{"formula": "TiNbO4", "sg": "I-4m2, no. 119", "case": "+6.75% [100]/[001] shear strain", "xc": "MACE-MPA-0 (machine-learned potential)", "energy relative to the unstrained cell [meV/atom]": 6.993, "shear stress [GPa]": 2.791}